DFT results

Compound & System & Method & Remark & Surface energy γ [J/m2] & observed \\
\hline
m-ZrO$_{2}$ & (0 1 0) surface, 10.5 Å slab & revPBE & doubtful: it includes the strain energy of another functional's geometry & 2.24 & ZrO2 (monoclinic, P21/c): mean surface energy 3.4 J/m² (surface enthalpy, anhydrous surface, averaged over facets, calorimetry on nanoparticles) \\